1. amorphous InGaZnO4, Zn atom (bonded to 3 O and 1 H; to 4 O without the defect; 1.88 Å from the defect) at an O vacancy holding one H (charge +1; as H on metal; the missing O was bonded to 1 In and 3 Zn; nearest metals Zn at 1.9 Å, Zn at 2.0 Å, In at 2.0 Å, Zn at 2.8 Å and Zn at 3.3 Å): HSE06 on r2SCAN geometries (remark: such values missed their lab check; a learned potential made the glass; includes a lasting rearrangement of the glass) ⁶⁷Zn NMR quadrupolar coupling parameter C_Q -23.7 MHz
2. OH-terminated SiO2(101) (α-cristobalite, single silanols, 4.9 OH nm⁻²), etch step (*NH)2(*O)SiF + H2O(g) → (*NH)2SiF(OH) + *OH (H2O breaking the Si-O back bond; NH in place of two of the site's O neighbours), 1.63 nm² cell: HSE06-D3(BJ)//r2SCAN+rVV10 (remark: r2SCAN+rVV10 missed its lab check on barriers) E(TS) − E(adsorbed reactants) 2.02 eV, saddle-point energy relative to the separated-reactant asymptote 1.35 eV, Ea (reverse) 1.12 eV